DFT results

| Compound | Space group | Method | Remark | Highest phonon wavenumber at q = 0 (without LO–TO splitting) [1/cm] |
|---|---|---|---|---|
| BaIn2O4 | I4/mmm, tetragonal | MACE-MPA-0+D3(BJ) (machine-learned potential) | without LO-TO splitting | 648 |